First-principles data

compound, space group, functional, states at the Fermi level [per eV per atom]
NbV7Mo4, #2, r2SCAN, 1.15
Zr2Ni3, #64, r2SCAN, 1.02
Pt3Ga2Sn, #11, r2SCAN, 0.27
Mg4Ir2GeSi, #187, r2SCAN, 0.22
La3RhPd2In2Sn, #38, r2SCAN, 0.70
Ta4Nb3Mn, #123, r2SCAN, 1.04
YRu2Ge2, #139, r2SCAN, 0.44
BaSrPd10, Pmmm, r2SCAN, 0.88
Zr3PdPt2ZnIn2, #38, r2SCAN, 0.29
NaYCu2Sb2, #164, r2SCAN, 0.14
ZrTi4Ni2, #65, r2SCAN, 1.11
RhInSn3, C2/m, r2SCAN, 0.33